[r²SCAN+rVV10] PtZnGa [#62]: ρ_calc = 12.18 g/cm^3, signed distance to the hull of all other phases (positive above) = 17 meV atom⁻¹, cohesive energy (E_coh) = 4.16 eV/atom, density of states at the Fermi level = 0.23 per eV per atom